[GGA-PBEsol] YAg [Cmcm] (remark: without LO-TO splitting): ω_max(Γ) = 151 cm^-1
[r2SCAN meta-GGA] orthorhombic ordered ZrTa0.5Nb0.5Ge [Immm, orthorhombic], -3% biaxial strain parallel to (001): atomic volume = 18 Å3/atom